{"compound": "tetragonal Sr2SnBiP2", "space_group": "P4mm", "method": "r2SCAN meta-GGA", "heat of formation [eV/atom]": -0.8}